First-principles data

When Sb5AlN3P3 (space group P3m1, trigonal) is calculated with HSE06, the conduction-band effective mass is 0.37 m_0.
When ZnCdO2 (space group P4/mmm) (+3.6% uniaxial strain along [001], other dimensions held) is calculated with r2SCAN (remark: without LO-TO splitting), the ω_max(Γ) is 420 cm-1.
We ran AK13 on LiBC4N4 (space group P-43m) and found that its mean high-frequency relative permittivity is 2.027, its zero-frequency electronic refractive index (directional average) is 1.424 and its refractive index difference ne − no is 0.000.
We ran DD-RSH-CAM+SOC on BaSnF6 (space group R-3m) (+1% uniaxial strain along [11-20]) and found that its calculated band gap Eg is 11.9 eV.